Within PBE+D3(BJ), orthorhombic Sb$_2$SeSI$_2$ in Pmc2$_1$ is found to have an energy of mixing from SbSeI and SbSI in the Pnma structure of 4.014 meV/atom.